r²SCAN predicts that ScW2Re2C4 (P-3m1) has a magnetic moment of 0.00 μB per atom. GGA-PBEsol gives a Sc3HfIrPt3BiSb3(02-21) slab (R3m) (remark: may be polar) a surface energy of 1.53 J/m². GGA-PBEsol predicts that MoMnC (Fdd2) has a magnetic moment of 0.00 μB per atom. r²SCAN gives the (111) surface of Rh2CoIn (Fm-3m) a surface energy of 1.97 J/m². r²SCAN predicts that a Ba2PI(0001) slab (R-3m) has a surface energy of 0.33 J/m². r²SCAN gives a Cr3S4-type Co3Se4(40-1) slab a surface energy of 0.57 J/m². r²SCAN gives Cs2EuO2 (P-1) a volume of 38.6 Å³ per atom. r²SCAN predicts that PtGeO3 (C2/c) has a formation energy of -1.23 eV per atom.